Calculated properties

Pb$_2$TiSnO$_6$ in Pmm2, +1.5% (001) biaxial strain by DFT-LDA => electron effective mass 0.63 electron masses
Si$_3$C$_2$Ge in I$\bar{4}$m2 by PET-MAD-S 1.6 (machine-learned potential) => elastic constant C44 117.1 GPa
potassium metaantimonate in R$\bar{3}$ by HSE06+D3(BJ)-ATM => calculated smallest direct gap 4.406 eV
InGaAl2O6 in Cm, +1% strain applied along the [100] axis by RPBE => calculated band gap 2.27 eV
silicon pyrophosphate in P6$_3$/m, (0001) in-plane biaxial strain of +2%, no out-of-plane cell relaxation by DFT-LDA => electron effective mass 0.68 electron masses
Cd$_2$Zn$_2$S$_3$Se in R3m, uniaxial strain ∥ [0001]: -1.5% by SevenNet-0+D3(BJ) (machine-learned potential) => energy relative to the unstrained cell 1.283 meV/atom, uniaxial stress, positive in tension -1.179 GPa
LaLuY2O6 in P3m1 by rev-vdW-DF2 => calculated smallest direct gap 4.129 eV
L12 PdAu3 in Pm-3m by MACE-MPA-0 (machine-learned potential) => shear modulus (Hill average) 33.27 GPa, Young's modulus (Hill average) 92.53 GPa, elastic constant C11 168.4 GPa, elastic constant C12 127.1 GPa, elastic constant C44 45.78 GPa, Poisson's ratio (Hill average) 0.391
NiPtF6 in R-3, -1.5% biaxial strain in the (0001) plane by LDA+U => magnetic moment 0.25 μB per atom; vs measured: unstrained NiPtF6 (LiSbF6 type, R-3): saturation moment per atom 0.136 μB (4.2 K, magnetization vs 1/H)
tetragonal sodium niobate in P4/mbm, +2% (110) biaxial strain by GGA-PBE => strain normal to the (110) plane -0.213 %
In$_2$PAs in R3m, +2.4% (11$\bar{2}$0) biaxial strain by GFN1-xTB (tight binding) => energy relative to the unstrained cell 8.832 meV/atom, mean in-plane stress, positive in tension 2.203 GPa
LiBiO2 in R-3m by SevenNet-l3i5 (machine-learned potential) => elastic constant C44 19.82 GPa, Poisson's ratio (Hill average) 0.391, longitudinal speed of sound in a polycrystal 3.624 km/s, transverse speed of sound in a polycrystal 1.533 km/s, elastic Debye temperature 215.3 K
Pd$_2$MgNiO$_4$ in C2/m by GGA-PBE => magnetic moment 0.01 μB per atom
lanthanum disilicate in P2$_1$/m by AM05 (remark: doubtful: it includes the strain energy of another functional's geometry) => formation energy -3.18 eV per atom
ScAlN$_2$ in C2/m, (001) in-plane biaxial strain of +3%, no out-of-plane cell relaxation by GGA-PBEsol => lowest optical phonon at the zone centre (negative if imaginary) 97.64 cm⁻¹, mean electronic relative permittivity 8.248, long-wavelength refractive index (mean over directions) 2.872
LaZn$_2$ in Imma by PW91 => calculated band gap 0.00 eV
Li$_4$FeTe$_3$O$_{12}$ in P2 by r2SCAN meta-GGA => magnetic moment 0.20 μB per atom
V$_2$SSe$_2$ in P$\bar{3}$m1, at a pressure of 2 GPa by rSCAN (remark: doubtful: the run may have ended in a false, metastable or unconverged electronic or spin state) => magnetic moment 0.80 μB per atom
InAlO$_3$ in C2/m by GGA-PBEsol (remark: doubtful) => hole mass (harmonic mean over directions) 0.857 m_e
1T-platinum diselenide in P$\bar{3}$m1 by vdW-DF-C09 => density of states within about 0.2 eV of the Fermi level 0.243 states/eV per atom
SnWO5 in C2 by GGA-PBEsol => calculated band gap 2.39 eV
CaIn$_2$Al$_2$ in Imm2 by GGA-PBEsol => formation energy -0.16 eV per atom
gold(I) fluoride in Fm$\bar{3}$m by PET-OMAD-S (machine-learned potential) (remark: doubtful: the cell is unstable against strain in DFT) => elastic constant C11 71.34 GPa, elastic constant C12 120.1 GPa, elastic constant C44 -20.99 GPa
ZrMoC$_2$ in P4/mmm by MACE-MPA-0 (machine-learned potential) => lowest optical phonon at the zone centre (negative if imaginary) -109.5 cm⁻¹